Within HSE06 hybrid DFT, GaCoCr4S8 [F-43m] (remark: doubtful) is found to have a calculated widest gap near the Fermi level of 0.640 eV.
Within DFT (PBEsol), the CeSiO4(100) surface [I41/amd] (10.5 Å film) is found to have an ionization potential of 7.12 eV.
Within DFT (PBEsol), a neutral vacant hafnium site in Ti3HfSi4 [Pmc21] (32-atom cell) is found to have a density of states within about 0.4 eV of the Fermi level of 0.486 states/eV per atom.
Within HSE06 hybrid DFT, the Ag6La2Ca(10-10) surface [P6/mmm] (7.1 Å film) is found to have a work function of 3.44 eV.
In2Ni4LaCa [Pmm2] was studied in MS-B86bl, where its density of states within about 0.4 eV of the Fermi level equals 0.731 states/eV per atom.
Fe substituting for Co (site 4 of 8) in Co4NiCu [P3m1] (4.17% Fe) was studied in HSE06 hybrid DFT (remark: doubtful: the cell isn't fully relaxed), where its density of states within about 0.4 eV of the Fermi level equals 0.332 states/eV per atom, its spin polarisation near the Fermi level equals -33.54 %, its net spin moment of the cell equals 53.21 μB and its largest spin moment on one atom equals 3.339 μB.
Within PET-OMAD-S+D3(BJ) (machine-learned potential), the (100) surface of MgCd2S3 [Cmc21] (12.2 Å film) is found to have a surface energy of 0.63 J/m2.
Within PET-MAD-S 1.6+D3(BJ) (machine-learned potential), a sheet of Bi2PoSe2 [R3m] (2 layers) is found to have a cleavage energy of 0.46 J/m2.